DFT results

MACE-MPA-0 (machine-learned potential) gives tetragonal Fe4 Mg1 Rh5 (P4/mmm) a Voigt–Reuss–Hill shear modulus of 65.56 GPa, a VRH Young's modulus of 174.8 GPa, a C11 of 231.1 GPa, a C12 of 146.3 GPa, a C13 of 152.7 GPa and a C33 of 204.1 GPa.